Simulation summary

Q: What does DFT-PBEsol give for V2Mo [I4/mmm]?
A: The calculated E_gap is 0.00 eV.

Task: estimate the DFT (r2SCAN) result for a (101)-oriented surface of IrAuSn4 [P4/mmm] (7.5 Å thick).
Answer: calculated E_gap 0.00 eV

Task: estimate the DFT-PBEsol result for a (0001)-oriented surface of RhCu3Ga3 [P6_3/m] (8.2 Å thick).
Answer: calculated E_gap 0.00 eV

Task: estimate the DFT (r2SCAN) result for Fe7Pt6 [R-3m].
Answer: calculated E_gap 0.00 eV